DFT results

With DFT-PBEsol, we obtain for Ag4In (P-6m2) a lattice parameter along the a axis of 2.987 Å, a cell length c of 23.17 Å, a mass per unit volume of 10.13 g/cm^3 and a nearest-neighbor distance averaged over all atoms of 2.876 Å.

With DFT-PBE, we obtain for Al3As2Ga3PSb3 (P31m) (ordering with P31m symmetry, 67% of pairs unlike) a lattice parameter along the a axis of 7.239 Å, a cell length c of 6.906 Å, a mass per unit volume of 4.430 g/cm^3 and a nearest-neighbor distance averaged over all atoms of 2.502 Å.

With DFT-PBEsol, we obtain for MoSi6W2 (C2/m) a lattice parameter along the a axis of 8.455 Å, a lattice parameter b of 3.205 Å, a cell length c of 9.607 Å, a mass per unit volume of 8.714 g/cm^3, a nearest-neighbor distance averaged over all atoms of 2.592 Å and a lattice angle β of the conventional cell of 112.3 deg.

Calculations on Al2As3Ga4N3 (P3m1) ((0001) biaxial strain, ε = -2%) with DFT-r2SCAN yield a lattice parameter along the a axis of 3.527 Å, a cell length c of 17.74 Å, a mass per unit volume of 5.212 g/cm^3, a nearest-neighbor distance averaged over all atoms of 2.090 Å, a minimum distance from Ga to its nearest neighbors of 1.947 Å and a d_max from Ga to its first coordination shell of 2.404 Å.

Calculations on Cu2O (R-3m) (-1.2% [1-100] uniaxial strain) with DFT-PBEsol yield a lattice parameter along the a axis of 6.279 Å, a cell length c of 10.53 Å, a mass per unit volume of 3.920 g/cm^3, a nearest-neighbor distance averaged over all atoms of 1.837 Å, a minimum distance from O to its nearest neighbors of 1.828 Å and a d_max from O to its first coordination shell of 1.882 Å. In experiments on unstrained Cu2O (Pn-3m), the density is 6 g/cm³ (293 to 298 K).

Calculations on AlGaO3 (R3) ((0001) biaxial strain, ε = +2.25%) with DFT-PBE yield a lattice parameter along the a axis of 5.108 Å, a cell length c of 13.50 Å, a mass per unit volume of 4.727 g/cm^3, a nearest-neighbor distance averaged over all atoms of 1.925 Å, a minimum distance from O to its nearest neighbors of 1.894 Å and a d_max from O to its first coordination shell of 2.232 Å.

With rVV10, we obtain for Au2Bi2Cl2NP (R3m) a lattice parameter along the a axis of 4.003 Å, a cell length c of 43.07 Å, a mass per unit volume of 7.733 g/cm^3, a nearest-neighbor distance averaged over all atoms of 2.509 Å, a minimum distance from Au to its nearest neighbors of 2.313 Å and a d_max from Au to its first coordination shell of 2.470 Å.

With DFT (LDA), we obtain for AlGa3N4 (Cm) a lattice parameter along the a axis of 11.56 Å, a lattice parameter b of 3.139 Å, a cell length c of 5.433 Å, a mass per unit volume of 5.574 g/cm^3, a nearest-neighbor distance averaged over all atoms of 1.905 Å and a lattice angle β of the conventional cell of 118.0 deg.